We ran transition-state theory on r²SCAN+rVV10 on tetrakis(dimethylamido)hafnium adsorbed on a full inhibitor layer of HCOOH (bound by HCOOH + OH* → CHO2* + H2O; 6.7 per nm²), less one molecule per cell, on amorphous HfO2 with 6.7 OH per nm² (1.19 nm² cell, gas at 10 Pa) (remark: not checked against measurements; one patch of a glass that a learned potential made; with estimated vibrations) and found that its log10 of the equilibrium fractional coverage by the intact molecule, ignoring reactions (250 °C) is -8.4.